DFT results

the aqueous cleavage of the Si-O bond of Si(OPO(OH)2)(OSiH3)2-OSiH3 (a cluster model of SiO2) by HF with H3O⁺, 3 further explicit waters, etchant at 1 mol/L, its parts already together, associative path
functional: ωB97M-V/C-PCM//B3LYP-D4
remark: this method missed its lab check
effective activation Gibbs energy at 25 °C (maximum rise above the lowest preceding minimum, reactants included): 51.6 kJ/mol
log10 k (Eyring, per bond, k in s⁻¹, 25 °C, 1 M preassociated etchant): 3.8

Si-Si cleavage step of a-Si etching by aqueous OH⁻ (modeled at SiH2-SiH2 in the ring cluster SiH2(SiH2)3), direct mechanism with no adduct intermediate, 3 additional explicit waters, etchant concentration 1 mol/L
functional: r2SCAN-D4/SMD//B3LYP-D4
remark: this method missed its lab check
effective activation Gibbs energy at 25 °C (maximum rise above the lowest preceding minimum, reactants included): 50.3 kJ/mol
base-10 logarithm of the per-bond Eyring rate in s⁻¹ at 25 °C and an etchant concentration of 1 mol L⁻¹: 4.0